First-principles data

compound	symmetry	theory	formation energy [eV per atom]
ZrOF2	Pnna	DFT (r2SCAN)	-3.81